DFT results

According to r2SCAN+rVV10, Rb2AuICl6 (Cmmm) has a theoretical density of 3.49 g/cm³, an E_hull (compound itself excluded from the hull) of 78 meV atom⁻¹ and an E_coh of 2.64 eV atom⁻¹.